SnWO5 (space group C2) by r2SCAN meta-GGA => mean Sn-site bond distance (CN = 6) 2.065 Å